HSE03 run on GdOCl (P4/nmm, tetragonal) finished: magnetic moment = 2.33 μ_B/atom